Q: What does r2SCAN+rVV10 + harmonic transition-state theory on rescaled r2SCAN geometries and vibrations give for fluorine hopping between interstitial positions in VC (space group Fm-3m) (F_C at rest (C ejected), p(HF) = p(H2) = 1 bar, infinite dilution, compound formation suppressed) (remark: not checked against measurements; run without spin, though r2SCAN would give the crystal moments; the small cell strains the saddle, raising its energy; a lower path may have been missed)?
A: The base-10 logarithm of the permeability in atoms per meter per second at 100 °C is -73.7, the base-10 logarithm of the permeability in atoms per meter per second at 400 °C is -32.4 and the base-10 logarithm of the permeability in atoms per meter per second at 800 °C is -13.2.

Task: estimate the r2SCAN + harmonic transition-state theory result for S migration by the interstitial mechanism in TaN (space group P-6m2) (at rest S takes a site of N and pushes that atom out, in the fastest direction, within the (001) plane, under 1 bar of S2, as if the solution stayed dilute and no compound formed) (remark: not checked against measurements; the small cell strains the interstitial, raising its energy; the small cell strains the saddle, raising its energy; a lower path may have been missed).
Answer: base-10 logarithm of the permeability in atoms per meter per second at 100 °C -133.1, base-10 logarithm of the permeability in atoms per meter per second at 400 °C -66.1 and base-10 logarithm of the permeability in atoms per meter per second at 800 °C -35.1

Task: estimate the r2SCAN+rVV10 + harmonic transition-state theory on rescaled r2SCAN geometries and vibrations result for oxygen hopping between interstitial positions in TiRu (space group Pm-3m) (O2 atmosphere at 1 bar, treated as a dilute solid solution with no compound precipitation) (remark: not checked against measurements; beyond the dilute limit, so only a formal value).
Answer: base-10 logarithm of the permeability in atoms per meter per second at 100 °C 14.5, base-10 logarithm of the permeability in atoms per meter per second at 400 °C 16.1 and base-10 logarithm of the permeability in atoms per meter per second at 800 °C 17.0

Q: What does r2SCAN+rVV10 + harmonic transition-state theory on rescaled r2SCAN geometries and vibrations give for bromine hopping between interstitial positions in TiSi2 (space group Cmcm) (Br on the Si site with that atom kicked out in the ground state, along the fastest diffusion direction, [001], at 1 bar Br2, assuming a dilute solution and no compound formation) (remark: not checked against measurements; the lowest interstitial has a host atom off its site, which may take a high barrier to reach; the small cell strains the saddle, raising its energy; one hop wasn't confirmed by a DFT saddle, so a barrier may be higher; a lower path may have been missed; reaching this path from the most stable site may cost more)?
A: The base-10 logarithm of the permeability in atoms per meter per second at 100 °C is -102.4, the base-10 logarithm of the permeability in atoms per meter per second at 400 °C is -49.0 and the base-10 logarithm of the permeability in atoms per meter per second at 800 °C is -24.1.

Q: What does r2SCAN+rVV10 + harmonic transition-state theory on rescaled r2SCAN geometries and vibrations give for chlorine hopping between interstitial positions in HfN (space group Fm-3m) (Cl_N at rest (N ejected), p(Cl2) = 1 bar, infinite dilution, compound formation suppressed) (remark: not checked against measurements; the small cell strains the interstitial, raising its energy; the small cell strains the saddle, raising its energy)?
A: The base-10 logarithm of the permeability in atoms per meter per second at 100 °C is -109.5, the base-10 logarithm of the permeability in atoms per meter per second at 400 °C is -53.0 and the base-10 logarithm of the permeability in atoms per meter per second at 800 °C is -26.7.

Task: estimate the r2SCAN+rVV10 + harmonic transition-state theory on rescaled r2SCAN geometries and vibrations result for oxygen hopping between interstitial positions in AlTi2N (space group P63/mmc) (direction of highest diffusivity, in the (001) plane, exposed to O2 at 1 bar, treated as a dilute solid solution with no compound precipitation) (remark: not checked against measurements; one saddle of the network is mostly a move of host atoms, with an assumed prefactor; beyond the dilute limit, so only a formal value).
Answer: base-10 logarithm of the permeability in atoms per meter per second at 100 °C 47.0, base-10 logarithm of the permeability in atoms per meter per second at 400 °C 34.0 and base-10 logarithm of the permeability in atoms per meter per second at 800 °C 28.1

Q: What does PBEsol + harmonic transition-state theory on rescaled r2SCAN geometries and vibrations give for iodine hopping between interstitial positions in Al3Ni2 (space group P-3m1) (I on the Al site with that atom kicked out in the ground state, along the fastest diffusion direction, [001], at 1 bar I2, assuming a dilute solution and no compound formation) (remark: not checked against measurements; the lowest interstitial has a host atom off its site, which may take a high barrier to reach; in the undisturbed crystal it would dissolve less, bind to vacancies much more strongly and perhaps move faster; one saddle of the network is mostly a move of host atoms, with an assumed prefactor; reaching this path from the most stable site may cost more)?
A: The base-10 logarithm of the permeability in atoms per meter per second at 100 °C is -49.9, the base-10 logarithm of the permeability in atoms per meter per second at 400 °C is -19.9 and the base-10 logarithm of the permeability in atoms per meter per second at 800 °C is -6.0.

Task: estimate the r2SCAN+rVV10 + harmonic transition-state theory on rescaled r2SCAN geometries and vibrations result for nitrogen hopping between interstitial positions in NiSi2 (space group Fm-3m) (NH3 and H2 partial pressures of 1 bar each, dilute-solution approximation, compound formation neglected) (remark: not checked against measurements).
Answer: base-10 logarithm of the permeability in atoms per meter per second at 100 °C -8.9, base-10 logarithm of the permeability in atoms per meter per second at 400 °C 6.2 and base-10 logarithm of the permeability in atoms per meter per second at 800 °C 13.1

Q: What does r2SCAN+rVV10 + harmonic transition-state theory on rescaled r2SCAN geometries and vibrations give for B migration by the interstitial mechanism in VSi2 (space group P6222) (in the fastest direction, along [001], under 1 bar each of B2H6 and H2, as if the solution stayed dilute and no compound formed) (remark: not checked against measurements; reaching this path from the most stable site may cost more; beyond the dilute limit, so only a formal value)?
A: The base-10 logarithm of the permeability in atoms per meter per second at 800 °C is 10.9.

Q: What does RPBE + harmonic transition-state theory on rescaled r2SCAN geometries and vibrations give for I migration by the interstitial mechanism in TiAlN2 (space group I41/amd) (at rest I takes a site of N and pushes that atom out, in the fastest direction, within the (001) plane, under 1 bar each of HI and H2, as if the solution stayed dilute and no compound formed) (remark: not checked against measurements; the small cell strains the interstitial, raising its energy; the small cell strains the saddle, raising its energy; one saddle of the network is mostly a move of host atoms, with an assumed prefactor; a lower path may have been missed; reaching this path from the most stable site may cost more)?
A: The base-10 logarithm of the permeability in atoms per meter per second at 100 °C is -216.3, the base-10 logarithm of the permeability in atoms per meter per second at 400 °C is -112.8 and the base-10 logarithm of the permeability in atoms per meter per second at 800 °C is -64.7.

Task: estimate the r2SCAN + harmonic transition-state theory result for F migration by the interstitial mechanism in MoP (space group P-6m2) (in the fastest direction, along [001], under 1 bar each of HF and H2, as if the solution stayed dilute and no compound formed) (remark: not checked against measurements).
Answer: base-10 logarithm of the permeability in atoms per meter per second at 100 °C -62.8, base-10 logarithm of the permeability in atoms per meter per second at 400 °C -26.7 and base-10 logarithm of the permeability in atoms per meter per second at 800 °C -9.9

Task: estimate the RPBE + harmonic transition-state theory on rescaled r2SCAN geometries and vibrations result for nitrogen hopping between interstitial positions in AlV2C (space group P63/mmc) (highest-D direction, (001) in-plane, exposed to NH3 and H2 each at 1 bar, Henrian behavior and no compound precipitation assumed) (remark: not checked against measurements; one saddle of the network is mostly a move of host atoms, with an assumed prefactor).
Answer: base-10 logarithm of the permeability in atoms per meter per second at 100 °C -5.3